Formula  Space group  Functional  Atomic volume [Å³/atom]
ZnFe5B2  #140  r2SCAN meta-GGA  10.2